the gas-phase dissociative ionization e⁻ + RhCp(PH3) → Rh(PH3)⁺ + Cp + 2 e⁻ was studied in CCSD(T)//ωB97X-D3(BJ) (remark: not checked against measurements; a large triples correction; a ground state's spin is unsure), where its thermodynamic energy threshold E_thr at 0 K equals 10.04 eV. Within RPBE, an isolated Mo adatom at a close-packed step edge of Pt(100) (remark: the adatom is metastable, as it's lower once it enters or rearranges the surface; functionals disagree on its spin) is found to have an energy at the lower step edge relative to the terrace of -0.253 eV. The reaction 1/2 Cl2(g) → Cl(surface) on initially unpassivated silicon (111), 2×2 adatom model with rest atoms, after adsorbing 7.8 chlorine atoms per nm² (periodic surface cell, 1.53 nm² in area) was studied in r²SCAN+rVV10 (remark: this method missed its lab check on metals; a rebuilt layer, which a real surface needn't reach), where its mean reaction energy between zero coverage and this coverage equals -2.72 eV and its average reaction energy from 5.2 per nm² to this coverage equals -2.66 eV. the gas-phase ion-pair formation e⁻ + SnF(hmds) → Sn(hmds)⁺ + F⁻ + e⁻ (hmds: bis(trimethylsilyl)amido) was studied in B2GP-PLYP-D3(BJ)//ωB97X-D3(BJ) (remark: not checked against measurements), where its thermodynamic energy threshold E_thr at 0 K equals 7.54 eV. one nitrogen atom introduced into the amorphous Ta75Si25 structure (one supercell, at the highest saddle point of the lowest-barrier percolating path, neighbors Si 1.82, Ta 2.12, Ta 2.14, Ta 2.36, Ta 2.44, Ta 2.65 Å, no zero-point energy) was studied in PBEsol on rescaled r²SCAN geometries (remark: not checked against measurements; for H in metallic glasses such barriers are mostly above the measured ones; a learned potential made the glass), where its overall activation barrier per atom for permeation from N2 in the gas phase equals -0.69 eV. Within r²SCAN+rVV10, the band of the Si-O stretch of OH bonded to Si (the higher in wavenumber of 2 such; 3 modes per cell) at the reacting site before the step O-H* + HfCl4 → O-HfCl3* + HCl on α-quartz SiO2(10-10) covered with vicinal silanols at a density of 7.6 nm⁻² (computational cell 1.3 nm² in area) is found to have an average interatomic distance in the bonds that stretch of 1.616 Å and a Cartesian force constant of the bonded pair projected onto the bond axis of 28.2 eV/Å². Within HSE06 hybrid DFT, a V_O–F pair near the SiO2/GaN heterointerface on the polar faces (1.2 Å from the Ga-face GaN (0001) interface (interface 1) into the amorphous SiO2) (remark: one site in one model; a metastable level; includes a wider rearrangement of the stack; this method missed its lab check) is found to have an ε(0/-1) − E_VBM, GaN of 2.90 eV. Within DFT-LDA, perovskite BaZrO3 with 1 Ga and 1 Nb both substituting for Zr per 8 formula units (lowest-energy arrangement found, stress-free relaxation, SG C2/m, pseudocubic axes chosen so a ≤ b ≤ c, single domain at 0 K with strain fixed) (remark: not checked against measurements) is found to have a large-signal ε_r (E ∥ c, ±1 MV/cm) of 59.1, an electric-field-induced polarisation in the c direction at 1 MV/cm of 5.15 μC cm⁻² and an energy storage density at 1 MV/cm along c of 2.49 J/cm³. Within rev-vdW-DF2, solid Ga(C5H7O3)3 (C5H7O3 has SMILES COC(=O)C=C(C)[O-]) (molecular crystal, sp. gr. P-1, Z(primitive) = 2, assumed isotypic with the Al analogue) (remark: this method missed its lab check on differences between like compounds; probably too high, as the crystal has no thermal expansion or disorder; a very soft mode may overstate the entropy and pressure) is found to have a ΔS_subl (T = 298 K, P = 1 bar) of 294 J/(mol K). Sr-doped antipolar orthorhombic Pbca Hf0.5Zr0.5O2 with 3.12% Sr on the cation sites and 1.56% charge-compensating O vacancies on the O sites (epitaxially strained to the (111) plane of the polar phase at 0% biaxial strain, in its own lowest-energy orientation, single Zr16Hf15SrO63 SQS) was studied in DFT (PBEsol) (remark: not checked against measurements), where its energy above the polar Pca2_1 film equals -12.4 meV per formula unit. the Si–O bond-breaking reaction between H2O and the organosilicate low-k model compound Si(CH3)F2-OSiH3 in the aqueous phase (associative reaction in pure water with 3 more waters included explicitly) was studied in PBE0-D3(BJ)/SMD//B3LYP-D4 (remark: this method missed its lab check; the change with temperature is unreliable), where its log10 k (Eyring, per bond, k in s⁻¹, 80 °C, pure water) equals 1.1 and its log10 k (Eyring, per bond, k in s⁻¹, 160 °C, pure water) equals 1.6. Within PBEsol on HSE06 geometries, Cd on In's site next to Cd on In's site in zinc-blende InP [F-43m] (charge -1, spin 1/2, about C2v symmetry, nucleus: In with 4 P at 2.52 to 2.57 Å, 2.52 Å from the atom with the most spin, mean of 2 alike) (remark: probably depends on the cell's size) is found to have a net spin within the atom's Voronoi cell of 0.000 electrons. Within r²SCAN on HSE06 geometries, a palladium dopant on a zirconium site in baddeleyite (ZrO2) (charge +1, spin 1/2, about C1 symmetry, nucleus: Pd with 6 O at 1.94 to 2.11 Å, part of the defect, 2.0 Å from the atom with the most spin) (remark: a lower, rearranged state exists) is found to have a net spin within the atom's Voronoi cell of 0.103 electrons. A Ga atom (bonded to 4 O; 3.31 Å from the defect) at an O vacancy holding two H (charge +2; as one H on metal and a hydroxyl; the missing O was bonded to 3 Ga; nearest metals Ga at 1.9 Å, Ga at 2.3 Å, Ga at 2.5 Å, Ga at 2.7 Å and Ga at 2.9 Å) in amorphous Ga2O3 was studied in LAK on r²SCAN geometries (remark: such values missed their lab check; a learned potential made the glass), where its C_Q(⁷¹Ga) equals 18.9 MHz. Within r²SCAN+rVV10, a single Ta adatom on Rh(100) (remark: this method missed its lab check on barriers; the adatom is metastable, as it's lower once it enters or rearranges the surface; the program warned about an electronic state) is found to have a hopping barrier along the easiest diffusion direction of 1.372 eV and an activation energy for adatom exchange with a surface atom of 1.147 eV. missing O atom near the interface of amorphous HfO2 with amorphous SiO2, atomistic model 2 (5.4 Å into the amorphous HfO2 from interface 1, total charge 0, reaction: among the atoms of the O vacancy + H2, a step that breaks Hf-H, Hf-H, Hf-H and Hf-O and forms Hf-H, Hf-H, Hf-O, Hf-H and Hf-O) was studied in RPBE + transition-state theory with a kT/h prefactor (remark: one path at one site in one model; a more direct path may be much lower; not checked against measurements), where its log10(k_forward [s⁻¹]), ZPE included, at 125 °C equals 0.4, its log10(k_forward [s⁻¹]), ZPE included, at 400 °C equals 5.7, its decadic logarithm of the ZPVE-corrected rate constant of the reverse reaction in s⁻¹ at 125 °C equals 0.9 and its decadic logarithm of the ZPVE-corrected rate constant of the reverse reaction in s⁻¹ at 400 °C equals 6.0.